DFT results

Crystal, Space group, System, Method, Remark, Result
(10-11) HfTa2Nb2 surface, R-3m, slab thickness = 11.7 Å, PBEsol, -, D(E) averaged from about 0.2 eV below to about 0.2 eV above E_F 1.455 states/eV per atom
Pt4NiCu5, -, "(100) film, about 13 Å thick (on the ordered crystal's own axes), with Ru for the outermost Cu", r2SCAN, -, D(E) averaged from about 0.2 eV below to about 0.2 eV above E_F 0.698 states/eV per atom; spin polarisation in the vicinity of the Fermi level -23.42 %; highest spin magnetic moment among all atomic sites 2.163 Bohr magnetons
PtCuAl, F-43m, -, OFR2, -, D(E) averaged from about 0.2 eV below to about 0.2 eV above E_F 0.358 states/eV per atom; average v_F 8.625 10⁵ m/s
(101) Co2ZnAl3 surface, P4/mmm, slab thickness = 5.5 Å, HSE06, -, D(E) averaged from about 0.2 eV below to about 0.2 eV above E_F 0.348 states/eV per atom; spin polarisation in the vicinity of the Fermi level -2.48 %; highest spin magnetic moment among all atomic sites 1.773 Bohr magnetons
(100) CaAuZn3 surface, I4mm, slab thickness = 8.1 Å, EV93, -, D(E) averaged from about 0.2 eV below to about 0.2 eV above E_F 0.457 states/eV per atom
(010) BaCu2Ga5 surface, Immm, slab thickness = 14.2 Å, r2SCAN, -, D(E) averaged from about 0.2 eV below to about 0.2 eV above E_F 0.286 states/eV per atom
rock-salt indium(III) arsenide, -, -, r2SCAN+SOC, -, D(E) averaged from about 0.2 eV below to about 0.2 eV above E_F 0.537 states/eV per atom; average v_F 7.719 10⁵ m/s
BaCa, P4/nmm, "(100) surface, 9.3 Å film", r2SCAN, -, D(E) averaged from about 0.2 eV below to about 0.2 eV above E_F 1.342 states/eV per atom
Sc2SbSe, P-6m2, "(11-20) surface, 3.9 Å film", LDA, -, D(E) averaged from about 0.2 eV below to about 0.2 eV above E_F 0.691 states/eV per atom
Ti3In2, -, "(10-11) film, roughly 8 Å in thickness, corresponding to a {411} face of the cubic parent", r2SCAN, -, D(E) averaged from about 0.2 eV below to about 0.2 eV above E_F 0.643 states/eV per atom; spin polarisation in the vicinity of the Fermi level 9.75 %; highest spin magnetic moment among all atomic sites 0.884 Bohr magnetons
ScZr2Bi, Cmcm, -, PBEsol, -, D(E) averaged from about 0.2 eV below to about 0.2 eV above E_F 0.927 states/eV per atom; arithmetic mean of the Voigt and Reuss shear moduli 33.12 GPa; Young's modulus (Voigt–Reuss–Hill average) 87.60 GPa; Poisson's ratio (Hill) 0.323; polycrystalline longitudinal elastic wave velocity v_l 4.048 km s⁻¹; transverse wave speed c_T in a polycrystalline solid 2.071 km s⁻¹
Y2Pt2In3, C2/m, -, r2SCAN+SOC, -, D(E) averaged from about 0.2 eV below to about 0.2 eV above E_F 0.659 states/eV per atom
(11-20) SrPdP surface, P-6m2, slab thickness = 8.2 Å, BLYP, -, D(E) averaged from about 0.2 eV below to about 0.2 eV above E_F 0.671 states/eV per atom
(001) ScHfAg surface, Pnma, slab thickness = 12.1 Å, r2SCAN, -, D(E) averaged from about 0.2 eV below to about 0.2 eV above E_F 1.503 states/eV per atom
Fe2Pd8Au, -, "(001) film, about 12 Å thick (on the ordered crystal's own axes), with Cu for the outermost Pd", HSE06, "doubtful: the cells may be in different spin or electronic states, so their differences needn't come from the stated change", D(E) averaged from about 0.2 eV below to about 0.2 eV above E_F 0.296 states/eV per atom; spin polarisation in the vicinity of the Fermi level -33.71 %; highest spin magnetic moment among all atomic sites 3.816 Bohr magnetons
(100) Mg3Ru surface, I4/mmm, slab thickness = 10.2 Å, PBEsol, doubtful: the cell's symmetry or starting geometry may have kept it from a lower structure, D(E) averaged from about 0.2 eV below to about 0.2 eV above E_F 0.750 states/eV per atom
Mg5Y, -, "(101) film, thickness ≈ 13 Å, indexed as {301} in the underlying tetragonal cell, Cd substituted for the outermost Mg", r2SCAN, -, D(E) averaged from about 0.2 eV below to about 0.2 eV above E_F 0.662 states/eV per atom
Ca4Ag2Ga, R-3m, "(10-11) surface, 8.8 Å film", r2SCAN, -, D(E) averaged from about 0.2 eV below to about 0.2 eV above E_F 0.494 states/eV per atom
(001) Zr2CoSi2 surface, C2/m, slab thickness = 8.2 Å, r2SCAN+rVV10, -, D(E) averaged from about 0.2 eV below to about 0.2 eV above E_F 0.792 states/eV per atom
Y2Au2Pb, -, "(100) film, about 8 Å thick", GAM, doubtful, D(E) averaged from about 0.2 eV below to about 0.2 eV above E_F 0.631 states/eV per atom
(110) CsCl-type AgCd surface, -, slab thickness = 9.4 Å, r2SCAN, doubtful, D(E) averaged from about 0.2 eV below to about 0.2 eV above E_F 0.312 states/eV per atom
SrCuZn2Ga, Imm2, -, HSE06, -, D(E) averaged from about 0.2 eV below to about 0.2 eV above E_F 0.426 states/eV per atom
(101) Y4Sc3 surface, I4/mmm, slab thickness = 3.4 Å, optPBE-vdW, -, D(E) averaged from about 0.2 eV below to about 0.2 eV above E_F 3.399 states/eV per atom
Y5P4S, -, "(100) film, roughly 9 Å in thickness, corresponding to a {310} face of the cubic parent", PBEsol, -, D(E) averaged from about 0.2 eV below to about 0.2 eV above E_F 0.241 states/eV per atom